Simulation summary

[hybrid DFT (HSE06)] Zr2W (No. 12), in the Ti2W lattice: density of states within about 0.2 eV of the Fermi energy = 0.865 states/eV per atom
[hybrid DFT (HSE06)] TaNb3Mo3Al (No. 146): density of states within about 0.2 eV of the Fermi energy = 0.515 states/eV per atom
[DFT (r2SCAN)] In2S (Cmcm), -1.5% biaxial strain in the (001) plane: density of states within about 0.2 eV of the Fermi energy = 0.192 states/eV per atom, avg. in-plane stress (+ = tension) = -2.141 GPa
[LAK] WCu5 (No. 155) (remark: doubtful: the cells may be in different spin or electronic states, so their differences needn't come from the stated change): density of states within about 0.2 eV of the Fermi energy = 0.394 states/eV per atom
[AM05] HfNbCu (No. 129), in the HfMoCu lattice: density of states within about 0.2 eV of the Fermi energy = 0.746 states/eV per atom
[revTPSS] Hf2Ta2CN3 (No. 99): density of states within about 0.2 eV of the Fermi energy = 0.318 states/eV per atom
[DFT (PBEsol)] Ga3Al2N2Sb3 (No. 119): density of states within about 0.2 eV of the Fermi energy = 0.377 states/eV per atom
[DFT (PBEsol)] Mn2CoZn (No. 99), +0.75% isotropic strain within the (100) plane (remark: doubtful): density of states within about 0.2 eV of the Fermi energy = 0.933 states/eV per atom, average Fermi velocity = 1.473 10⁵ m/s, spin polarization near E_F = 62.58 %, maximum local spin moment = 2.244 μ_B, ΔE vs. the undeformed cell = 0.693 meV/atom, avg. in-plane stress (+ = tension) = 1.292 GPa
[DFT (PBEsol)] IrIn6 (P4/mmm), -2% biaxial strain in the (001) plane: density of states within about 0.2 eV of the Fermi energy = 0.491 states/eV per atom, avg. in-plane stress (+ = tension) = -1.308 GPa
[DFT (PBEsol)] Sn2PbSi5 (No. 111), uniaxial [001] strain of -0.75%: density of states within about 0.2 eV of the Fermi energy = 0.025 states/eV per atom, ΔE vs. the undeformed cell = 0.318 meV/atom, uniaxial tensile stress (negative in compression) = -0.527 GPa
[SCAN] Ag2Ni3As (R-3m): density of states within about 0.2 eV of the Fermi energy = 0.639 states/eV per atom
[PBEsol+SOC] L12 Pt3Ag (No. 221), +0.8% isotropic strain within the (001) plane (remark: doubtful): density of states within about 0.2 eV of the Fermi energy = 1.004 states/eV per atom